Computed values

Task: estimate the r²SCAN ΔSCF on HSE06 geometries result for a Si atom (bonded to 4 N at 1.66 to 1.86 Å; 3.1 Å from the defect's centre; 3.2 Å into the amorphous Si3N4 from the interface at the metal face (0001) of Al0.25Ga0.75N) at an N vacancy (charge +3; 5.3 Å into the amorphous Si3N4 from the interface at the N face (000-1) of Al0.25Ga0.75N) in a stack of Si3N4 on the polar faces of Al0.25Ga0.75N (remark: atoms' shifts narrowly missed their lab check; one small model of the interface; includes a wider rearrangement of the stack; atoms move off their sites; the frozen core made Si's shifts 12% too large in test molecules).
Answer: ΔBE (Si 2p, same atom, with defect minus without) 1.29 eV

Q: What does CCSD(T)//ωB97X-D3(BJ) give for the gas-phase dissociative electron attachment e⁻ + As(NHMe)3 → As(NHMe)2⁻ + NHMe (remark: not checked against measurements)?
A: The thermodynamic threshold energy at 0 K is 1.97 eV.

Q: What does DFT-r2SCAN give for heavily Se-doped 4H-SiC (P6_3mc) with 2.78% substitution on the C sublattice (1.3×10²¹ cm⁻³) (periodic array of neutral dopants, site beside 4 Si (hexagonal), at the undoped r2SCAN lattice, second-lowest competing form, site symmetry 3m) (remark: not checked against measurements)?
A: The energy relative to the preferred form with site symmetry m is 0.27 eV, the average Se nearest-neighbor distance is 2.259 Å, the distance from Se to its closest neighboring atom is 2.250 Å, the largest distance from Se to a nearest neighbor is 2.262 Å and the deviation of the selenium position from the ideal site is 0.03 Å.

Task: estimate the DD-PBE0 on HSE06 geometries result for the Sn–N complex (Sn_{Hf}–Nᵢ) in monoclinic HfO₂ (charge +2, spin 1/2, about C1 symmetry, nucleus: Hf with 7 O at 2.02 to 2.26 Å and 1 N at 2.94 Å, 2.94 Å from the atom with the most spin).
Answer: spin density integrated over the atom's Voronoi cell 0.006 electrons

Q: What does harmonic transition-state theory on optB88-vdW//rev-vdW-DF2 give for HCOOH* → COOH* + H* on Ru(0001) with 1.9 chd per nm² (1.59 nm² cell, chd: 1,3-cyclohexadiene) (remark: the same calculation in rev-vdW-DF2 missed its lab check on clean surfaces' barriers; any barrier to entering the layer is left out)?
A: The log10(reaction probability per collision from the gas) at 300 °C, site blocking by the layer ignored is 0.0.

Task: estimate the DFT-r2SCAN result for an In atom (bonded to 6 O; to 5 O without the defect; 2.75 Å from the defect) at interstitial H (charge -1; as a hydroxyl; nearest metals Zn at 2.3 Å, Zn at 2.3 Å, Zn at 2.6 Å, Zn at 2.7 Å and In at 2.8 Å) in amorphous In-Ga-Zn-O (In:Ga:Zn = 1:3:6) (remark: such values missed their lab check, which had only other elements; a learned potential made the glass; metals trap two of the electrons, and in HSE06 such forms are almost never as stable as charge +1).
Answer: ¹¹⁵In nuclear quadrupole coupling constant (C_Q) 121 MHz and quadrupole asymmetry parameter η 0.80

Q: What does harmonic transition-state theory on optB88-vdW//rev-vdW-DF2 give for H₂* → 2 H* on Si-terminated NiSi₂(111) with 7.8 Cl atoms per nm² preadsorbed (surface cell area 1.15 nm²) (remark: the same calculation in rev-vdW-DF2 missed its lab check on clean surfaces' barriers; a stray imaginary mode, so a lower structure may lie near; DFT didn't follow the whole path)?
A: The log10 of the forward rate constant in s⁻¹ at 200 °C is -1.7, the log10 of the forward rate constant in s⁻¹ at 300 °C is 0.5, the log10 of the forward rate constant in s⁻¹ at 400 °C is 2.1, the common logarithm of the rate constant of the back reaction in s⁻¹ per site, at 300 °C and unit coverages is 7.9 and the log10(reaction probability per collision from the gas) at 300 °C, site blocking by the layer ignored is -10.8.

Task: estimate the DFT-r2SCAN result for Bi incorporated on the W sublattice in WN (Pm3̄m) (remark: not checked against measurements).
Answer: solution energy of Bi relative to bulk Bi and bulk W 6.62 eV